Calculated properties

| compound | symmetry | system | theory | remark | surface energy [J m⁻²] |
|---|---|---|---|---|---|
| Pb2U(1 0 0) | No. 65 | 6.7 Å slab | DFT (PBEsol) | - | 0.8 |
| σ-Ni2P2O7 | P21/c | (010) surface, 4.9 Å film | HISS | not the ground state; doubtful: it includes the strain energy of another functional's geometry | 0.7 |